{"compound": "zinc-blende ZnSe", "space_group": "F-43m", "system": "C_Zn", "method": "DD-RSH-CAM", "transition level ε(-1/-2) measured from the VBM [eV]": 2.63, "transition level ε(-1/-2) measured down from the CBM [eV]": 0.45}
{"compound": "an extra Ta atom in amorphous SiO2", "system": "charge 0, mean over cells", "method": "r²SCAN", "remark": "not checked against measurements; a learned potential made the glass; a lower path may be missing", "migration barrier over 10 Å from the lowest-energy site [eV]": 3.71}
{"compound": "N diffusing outward at the Si-terminated (112) surface of WSi2 (tetragonal)", "system": "4 N adatoms per cell (4.8 per nm²), the least tightly bound one going from its lowest-energy absorbed state 2.15–4.3 Å deep to the lowest-energy one up to 2.15 Å deep, the rest staying on the surface", "method": "rev-vdW-DF2 + harmonic transition-state theory", "remark": "not checked against measurements", "log₁₀ rate constant (s⁻¹) at 200 °C": 6.4, "log₁₀ rate constant (s⁻¹) at 300 °C": 7.6, "log₁₀ rate constant (s⁻¹) at 400 °C": 8.4}
{"compound": "intermetallic RuAl", "space_group": "Pm-3m", "system": "O_i–V_Ru center, in a hole beside the vacant site", "method": "r²SCAN", "remark": "not checked against measurements; a lower pair with a displaced host atom isn't counted", "defect formation energy relative to the lowest-energy O site at the Ru-rich limit where a native defect becomes spontaneous [eV]": 1.07, "defect formation energy relative to the lowest-energy O site at the Al-rich limit where a native defect becomes spontaneous [eV]": 0.12, "formation energy relative to the most stable O site, at the midpoint of the chemical potential range [eV]": 0.59}
{"compound": "shorted capacitor of wurtzite Al0.67Sc0.33N (0001) on Ti-ended TiN(111) and under W(110)", "system": "8 cation planes thick, ordered alloy with zigzag chains of the rarer cation, rock-salt TiN and bcc W strained to fit the film, abrupt single-domain model", "method": "LDA on r2SCAN+rVV10 geometries", "remark": "not checked against measurements; the bottom electrode is strained by up to 5.6%; such voltages were far off in lab checks, mostly with the wrong sign", "built-in potential at zero displacement field (top minus bottom electron barrier) [V]": 0.00}
{"compound": "In-Ga-O in the amorphous phase (In:Ga at. ratio 2:1)", "system": "In atom (bonded to 6 O at 2.12 to 2.29 Å), melt-quench model no. 7, without defects", "method": "HSE06 on r2SCAN geometries", "remark": "such values missed their lab check, which had only other elements; a learned potential made the glass", "C_Q(¹¹⁵In) [MHz]": 144}
{"compound": "2H-MoSe2 (P63/mmc) with I on 6.25% of the Se sites (2.0×10²¹ cm⁻³)", "system": "bulk layered crystal, periodic array of neutral dopants, at the undoped r2SCAN+rVV10 lattice, no spin-orbit coupling", "method": "HSE06 on r2SCAN+rVV10 geometries", "remark": "not checked against measurements; unreliable, as the coarse k-mesh may polarize the carriers falsely; its carriers are neither clearly free nor bound", "total magnetization per dopant atom [Bohr magnetons]": 0.89, "local spin moment m_I [Bohr magnetons]": 0.04, "contribution of I's neighbours to the magnetic moment [Bohr magnetons]": 1.04}
{"compound": "ordered Ga0.75Al0.25P", "space_group": "P-43m", "system": "Zr_Al, ordered phase of the alloy", "method": "r²SCAN", "remark": "the spin is unsure", "number of unpaired electrons in the +1 charge state": 0.0, "number of unpaired electrons in the 0 charge state": 1, "number of unpaired electrons in the -1 charge state": 2, "on-site magnetic moment of Zr in the 0 charge state, integrated over the PAW sphere [Bohr magnetons]": 0.49, "on-site magnetic moment of Zr in the -1 charge state, integrated over the PAW sphere [Bohr magnetons]": 0.82}
{"compound": "α-cristobalite SiO2(101) slab bearing 4.9 single silanols (≡Si-OH) per square nanometer of surface", "system": "gain peak (mostly the O-H stretch of OH bonded to Si) in the infrared difference spectrum (after less before, reacting groups only, field normal to the surface, 20 cm-1 line width) of the step La-O-H* + HfCl4 → La-O-HfCl3* + HCl (earlier: LaCp3 binds at O-H and loses Cp as CpH, then H2O replaces the grafted group's Cp with OH, releasing CpH (twice)), 1.6 nm² supercell", "method": "r2SCAN+rVV10", "remark": "such values missed their lab check in r2SCAN+rVV10; other bonds also changed, which the equation doesn't show; the product may have lower forms", "band position (harmonic approximation) [1/cm]": 3809}
{"compound": "In-Zn-O in the amorphous phase (In:Zn at. ratio 1:5)", "system": "Zn atom (bonded to 4 O at 1.94 to 2.03 Å) (the 2nd highest in coupling of 3 such), melt-quench model no. 6, without defects", "method": "r²SCAN", "remark": "such values missed their lab check; a learned potential made the glass", "QCC C_Q for Zn-67 [MHz]": 13.9, "η (EFG)": 0.45}
{"compound": "excess Ru atom in non-crystalline ZrSiO4", "system": "q = +1, midgap Fermi level, mean over the most stable site in each supercell", "method": "DD-PBE0 on r2SCAN geometries", "remark": "not checked against measurements; a learned potential made the glass", "E_sol vs. isolated Ru atom [eV]": -3.16}
{"compound": "K on Ti's site in amorphous Ti42C17N41", "system": "mean over sites", "method": "r²SCAN", "remark": "not checked against measurements; a learned potential made the glass; some hops differ from the host atom's; only 1 site gave a value; sites were chosen for an easy hop of the host's atom", "binding energy to a neighboring Ti vacancy (positive = attractive) [eV]": 0.98}
{"compound": "rutile GeO2", "system": "P_Ge, in the q = +1 charge state", "method": "r2SCAN + T-matrix", "remark": "not checked against measurements; the defect's scattering is probably a little low; a charged defect's resonance can depend on the cell's size", "lowest resonance frequency of phonon scattering from scattering phase shifts, sharp and broad resonances alike [THz]": 6.2}
{"compound": "Nb2N (niobium nitride)", "space_group": "P-31m", "system": "Ga diffusing interstitially", "method": "r²SCAN", "remark": "not checked against measurements", "Em in the (001) plane [eV]": 1.84, "activation energy for migration in three dimensions [eV]": 3.13, "dissolution energy of Ga at the rate-limiting saddle point (reference: bulk gallium) [eV]": 6.16, "true interstitial energy above the ground-state configuration on a host lattice site [eV]": 0.50, "migration barrier for purely interstitial diffusion, without occupying a host lattice site [eV]": 1.34}
{"compound": "gas-phase ion-pair formation e⁻ + AlCl2(dmae) → AlCl(dmae)⁺ + Cl⁻ + e⁻", "system": "dmae: 2-dimethylaminoethoxo", "method": "CCSD(T)//ωB97X-D3(BJ)", "remark": "not checked against measurements", "thermodynamic threshold energy at 0 K [eV]": 7.48}
{"compound": "diffusion of the pair of substitutional Cl and a vacancy on Co sites in bulk fluorite CoSi2", "method": "PBEsol", "remark": "not checked against measurements; a path might leave an antisite behind", "barrier to migration [eV]": 2.62}
{"compound": "unsupported (10-10) nanosheet of 6 cation layers taken from the wurtzite polymorph of AlN (P6_3mc)", "system": "1 La_Al in a bare 3×2 cell of 92 Å², dopants in the innermost layers", "method": "one-shot HSE06 on r2SCAN+rVV10 orbitals and geometries", "remark": "not checked against measurements; the k-mesh can miss a band edge", "IE (higher-E_vac face) [eV]": 6.35, "ionization energy (IE) on the side with the lower vacuum energy [eV]": 6.24, "electron affinity of the surface with the higher vacuum level [eV]": 2.55, "E_vac − E_CBM on the side where the vacuum level is lower [eV]": 2.44, "calculated energy gap (counting any surface states) [eV]": 3.80}
{"compound": "bulk solid CuCl2", "space_group": "C2/m", "system": "etch reaction CuCl2(s) + 2 Htfac(g) → Cu(tfac)2(g) + 2 HCl(g) (tfac = trifluoroacetylacetonate)", "method": "rev-vdW-DF2//r2SCAN+rVV10", "remark": "only r2SCAN+rVV10 has a lab check's verdict", "net reaction energy per atom removed [eV]": 1.41}
{"compound": "H–Si(110) (one H on each surface Si)", "system": "ordered monolayer of the alkyne C8H6 (Si-H* + R-C≡CH → Si-CH=CHR*, R = phenyl), 3.19 molecules per square nanometre, with 2 in the computational cell", "method": "optB88-vdW on rev-vdW-DF2 geometries", "remark": "this kind of calculation missed its lab check; such changes were mostly too negative", "work function shift ΔΦ on coating (vacuum-level step, excluding band bending) [eV]": -0.67}
{"compound": "gaseous Se(NEtMe)(OH)", "system": "name: (ethylmethylamido)(hydroxo)selenium", "method": "binary-encounter-Bethe (BEB) theory on Hartree-Fock orbitals with an ωB97M-V threshold", "remark": "this method missed its lab check", "total electron-impact ionization cross section at the peak [Å²]": 15.6}
{"compound": "NiCl adsorbed on Ni-terminated δ-Ni2Si(100) (axes b < a < c) precovered with 11.5 H per nm²", "system": "1.05 nm² cell", "method": "rev-vdW-DF2", "minimum adsorbate–surface Ni–Si distance [angstrom]": 2.27, "shortest Ni-Ni bond length at the adsorbate/surface interface [angstrom]": 2.52, "minimum adsorbate–surface Cl–Ni distance [angstrom]": 2.45, "Ni–Cl bond distance in the adsorbate [angstrom]": 2.32}
{"compound": "CaF2", "space_group": "Fm-3m", "system": "Cl migration by the interstitial mechanism, path: the lowest for long-range travel, charge +1", "method": "r²SCAN", "remark": "not checked against measurements", "migration energy Em at ΔV/V0 = -1.5% (hydrostatic) [eV]": 0.963, "migration energy Em at ΔV/V0 = +1.5% (hydrostatic) [eV]": 1.026, "Em at -2% biaxial (001) in-plane strain, most favourable orientation [eV]": 0.977, "diffusion barrier for the most favourable orientation under uniaxial [110] loading, strain -1% [eV]": 1.043, "diffusion barrier for the most favourable orientation under uniaxial [110] loading, strain +1% [eV]": 1.043}
{"compound": "Ru", "space_group": "P6_3/mmc", "system": "defect pair of copper and off-center fluorine, each replacing one ruthenium atom,, 96-site cell, d_pair = 3.57 Å, site-to-site distance 4.27 Å, 3 host neighbors in common, CN(F–Ru) = 3", "method": "RPBE on rescaled r2SCAN geometries", "remark": "the same calculation in r2SCAN missed its lab check on indium's pairs in Cu and Ag; may include binding to the vacancy beside F", "E_bind (> 0 attractive, < 0 repulsive) [eV]": 0.014}
{"compound": "amorphous In-Ga-Zn oxide (In:Ga:Zn = 3:2:1)", "system": "O atom (bonded to 1 In and 3 Zn; to 1 In and 2 Zn without the defect; 3.93 Å from the defect) at interstitial H (charge -1; as H on metal; nearest metals In at 1.8 Å, Ga at 2.0 Å, Zn at 2.0 Å, Ga at 2.8 Å and Ga at 3.1 Å)", "method": "LAK on r2SCAN geometries", "remark": "such values missed their lab check; a learned potential made the glass; usually not the lowest form at this charge", "¹⁷O quadrupole coupling constant (C_Q) [MHz]": 2.28}
{"compound": "bare Mo(110) slab", "system": "C atom (bonded to H and 2 C, and to Mo of the surface; C-C 1.43 to 1.45 Å, C-surface Mo 2.20 Å; one of 2 alike) of intact adsorbed SiPh(OMe)3, adsorption density 0.65 nm⁻²", "method": "r2SCAN+rVV10", "internuclear distance of the carbon-hydrogen bond [angstrom]": 1.08, "z coordinate relative to the highest non-hydrogen atom of the slab without adsorbate [angstrom]": 2.3}
{"compound": "GaSb", "space_group": "F-43m", "system": "under a constant hydrostatic pressure of 4 GPa, in shear on (111) along [11-2], other stresses relaxed, stress and strain counted from the hydrostatic state", "method": "RPBE", "remark": "not checked against measurements", "ideal shear strength (first maximum of the true stress) [GPa]": 3.03, "engineering shear strain γ at the ideal shear strength [%]": 21}
{"compound": "gas-phase reaction Ir(EtCp)(CO)2 + NH2 → Ir(cyclo[C(CHCH3)CHCHCHCH])(CO)2 + NH3", "method": "transition-state theory with Eckart tunneling on PBE0-D3(BJ)//ωB97X-D3(BJ)", "remark": "not checked against measurements", "base-10 logarithm of the limiting high-pressure rate constant k∞ in cm³ molecule⁻¹ s⁻¹ at 100 °C": -14.0, "base-10 logarithm of the limiting high-pressure rate constant k∞ in cm³ molecule⁻¹ s⁻¹ at 200 °C": -13.8, "base-10 logarithm of the limiting high-pressure rate constant k∞ in cm³ molecule⁻¹ s⁻¹ at 300 °C": -13.7, "base-10 logarithm of the limiting high-pressure rate constant k∞ in cm³ molecule⁻¹ s⁻¹ at 400 °C": -13.6}
{"compound": "OH-terminated anatase TiO2(001) (4.7 terminal OH nm⁻²)", "system": "Ti atom (in C6H15O3Ti; bonded to 3 O, and to 2 O of the surface) of the adsorbed product of the step O-H* + Ti(OEt)4 → O-Ti(OEt)3* + EtOH, adsorption density 0.78 nm⁻²", "method": "HSE06 ΔSCF on r2SCAN+rVV10 geometries", "remark": "its lab check passed, but had no case like this; the real surface's full reconstruction is left out; the product may have lower forms; less sure for a transition metal in a compound", "Ti 2p3/2 binding energy shift relative to the substrate peak [eV]": -0.72}
{"compound": "missing aluminum atom near the interface of Al0.5Ga0.5N coherently grown on GaN(0001)", "system": "d = 1.6 Å from interface 1 into Al0.5Ga0.5N, the Ga face (0001) of GaN against Al0.5Ga0.5N, 4-fold N coordination", "method": "HSE06", "remark": "one site in one model; this method missed its lab check", "Franck–Condon (vertical) charge transition level, -1 → -2, above the GaN valence band edge [eV]": 2.37, "ionic relaxation energy in charge state -2 after a vertical transition from charge state -1 [eV]": 0.63, "Franck–Condon (vertical) charge transition level, -2 → -1, above the GaN valence band edge [eV]": 1.18, "ionic relaxation energy in charge state -1 after a vertical transition from charge state -2 [eV]": 0.56, "offset ΔQ of the potential energy minima in the configuration coordinate diagram, -1/-2 [amu^½ Å]": 1.5}
{"compound": "diamond (C)", "system": "Gd_C, 1 × 10²⁰ cm⁻³ neutral defects, each with 1 unpaired spin", "method": "r2SCAN + T-matrix and Boltzmann transport", "remark": "this method missed its lab check; leaves out scattering by the defect's spin or reorientation; the force constants are rough; its structure depends on the supercell's size", "reduction in lattice thermal conductivity at 300 K [%]": 88, "Δ(1/κ) at 300 K [m K/kW]": 3.0}
{"compound": "HfO2:(Sc,P) in the polar Pca2₁ phase, on 3.12% and 3.12% of cation sites respectively", "system": "unstressed, disorder represented by a single Hf30ScPO64 quasirandom cell", "method": "r2SCAN+rVV10", "effective coordination number of scandium": 6.5, "average first-shell bond length of Sc [angstrom]": 2.159, "effective coordination number of hafnium": 6.6, "average first-shell bond length of Hf [angstrom]": 2.124, "effective coordination number of phosphorus": 4.0, "average first-shell bond length of P [angstrom]": 1.570}
{"compound": "unsupported (10-10) nanosheet of 6 cation layers taken from the wurtzite polymorph of ZnO (P6_3mc)", "system": "1 Ca_Zn in a bare 2×1 cell of 34 Å², dopants in the innermost layers", "method": "r2SCAN+rVV10", "remark": "not checked against measurements; the k-mesh can miss a band edge", "IE (higher-E_vac face) [eV]": 5.98, "ionization energy (IE) on the side with the lower vacuum energy [eV]": 5.84, "electron affinity of the surface with the higher vacuum level [eV]": 4.84, "E_vac − E_CBM on the side where the vacuum level is lower [eV]": 4.70, "calculated energy gap (counting any surface states) [eV]": 1.14}